Calculated properties

| Compound | Space group | Case | Functional | Remark | Surface energy [J/m^2] | measured |
|---|---|---|---|---|---|---|
| monoclinic ZrTiSi₂(010) slab | No. 11 | 5.6-Å-thick slab | PBE | - | 1.80 | - |
| tetragonal WNbSi₄(001) slab | No. 141 | 12.0-Å-thick slab | PBEsol | - | 2.43 | - |
| Al | Fm-3m | (001) surface, 10.0 Å film | WC | doubtful: it includes the strain energy of another functional's geometry | 1.06 | Al (Fm-3m): mean surface energy 0.98 J/m² (solid-vapor surface) |
| trigonal MgAl₂(112̄0) slab | No. 164 | 5.9-Å-thick slab | MEAM (force field) | - | 0.76 | - |
| monoclinic RuCo₅Ni(010) slab | No. 8 | 5.1-Å-thick slab | SevenNet-l3i5 (machine-learned potential) | - | 2.76 | - |
| monoclinic CoFe(010) slab | No. 11 | 16.0-Å-thick slab | PBE | - | 2.32 | - |
| tetragonal Zr₅CN₄(110) slab | No. 139 | 4.6-Å-thick slab | PBE | - | 1.48 | - |
| hexagonal MnBi(112̄0) slab | No. 194 | 8.4-Å-thick slab | WC | - | 0.98 | - |
| orthorhombic W₂MoSi₆(001) slab | No. 21 | 13.2-Å-thick slab | PBEsol | - | 2.26 | - |
| tetragonal MgHg₂Te₃(100) slab | No. 119 | 6.9-Å-thick slab | MACE-MPA-0 (machine-learned potential) | - | 0.16 | - |
| stishovite (SiO₂) | No. 136 | (110) surface plane, 11.9-Å-thick slab | PBE | doubtful: it includes the strain energy of another functional's geometry | 1.18 | SiO2 (phase not stated): mean surface energy 0.287 J/m² (surface free energy in vacuo) |
| LiC6 | P6/mmm | (10-10) surface, 7.5 Å film | r²SCAN | doubtful: it includes the strain energy of another functional's geometry | 3.98 | - |
| monoclinic ZrO₂(010) slab | - | 7.9-Å-thick slab | PBE | - | 2.17 | ZrO2 (monoclinic, P21/c): mean surface energy 1.9 J/m² (surface enthalpy, derived from calorimetric data) |
| monoclinic Hf₆C₅(110) slab | No. 12 | 4.7-Å-thick slab | PET-MAD-S 1.6 (machine-learned potential) | - | 2.95 | - |
| wurtzite GaAs | P63mc | (11-20) surface, 12.2 Å film | bond-order (force field) | - | 1.08 | GaAs (F-43m): surface energy 0.76 J/m² (single crystal, (110) face, double cantilever beam) |
| rhombohedral RbO₃Cl(112̄0) slab | No. 160 | 12.1-Å-thick slab | PBE | - | 0.11 | - |
| CsKBr2 | R-3m | (11-20) surface, 9.9 Å film | PET-MAD-S 1.6+D3(BJ) (machine-learned potential) | - | 0.28 | - |
| trigonal GeSiC(112̄0) slab | No. 156 | 6.7-Å-thick slab | PBEsol | doubtful: it includes the strain energy of another functional's geometry | 1.06 | - |
| orthorhombic CoNiSi(100) slab | No. 31 | 7.4-Å-thick slab | PET-OMat-S (machine-learned potential) | - | 2.24 | - |
| trigonal Cu₂InAlO₄(101̄0) slab | No. 164 | 8.1-Å-thick slab | r²SCAN+rVV10 | - | 0.89 | - |
| Ti2RuAl | P4/mmm | (110) surface, 6.6 Å film | PBEsol | - | 2.05 | - |
| Zr2Au | I4/mmm | (100) surface, 8.3 Å film | LDA | doubtful: it includes the strain energy of another functional's geometry | 2.06 | - |
| orthorhombic PdNiGe₂(100) slab | No. 31 | 7.0-Å-thick slab | PBEsol | - | 1.48 | - |
| tetragonal Ta₂NbC₃(110) slab | No. 139 | 8.9-Å-thick slab | PBEsol | - | 1.81 | - |
| β-Sn(100) slab | No. 141 | 11.9-Å-thick slab | LDA | doubtful: it includes the strain energy of another functional's geometry | 0.60 | Sn (I41/amd): mean surface energy 0.685 J/m² (in Sn vapour, wire stretching) |
| trigonal Ru₂PtNi(112̄0) slab | No. 156 | 4.0-Å-thick slab | LDA | doubtful: it includes the strain energy of another functional's geometry | 3.41 | - |
| wurtzite MgO(101̄0) slab | - | 11.4-Å-thick slab | LDA | doubtful: it includes the strain energy of another functional's geometry | 1.49 | MgO (Fm-3m): mean surface energy 1 J/m² (298 K, in vacuum) |
| orthorhombic PdAuSn₈(010) slab | No. 21 | 17.6-Å-thick slab | WC | doubtful: it includes the strain energy of another functional's geometry | 0.49 | - |
| wurtzite InP | P63mc | (10-10) surface, 3.6 Å film | PET-OMAD-S (machine-learned potential) | - | 0.52 | InP (F-43m): surface energy 0.86 J/m² (single crystal, (110) face, indentation bend fracture) |
| NaCl-type CdSe(110) slab | - | 12.0-Å-thick slab | RPBE | doubtful: it includes the strain energy of another functional's geometry | 0.36 | - |
| GaAl4P4As | R3m | (11-20) surface, 3.9 Å film | r²SCAN | - | 0.76 | - |
| monoclinic Ni₂Al₅(100) slab | No. 12 | 8.9-Å-thick slab | r²SCAN | doubtful: it includes the strain energy of another functional's geometry | 1.18 | - |